Simulation summary

- WNb5 (Cmmm, no. 65): HSE (remark: without LO-TO splitting) highest zone-center phonon frequency 211 cm⁻¹
- In3Ga2P2As3 (C2, no. 5), same cell size and shape as In3Ga2P2Sb3: r²SCAN (remark: without LO-TO splitting) highest zone-center phonon frequency 282 cm⁻¹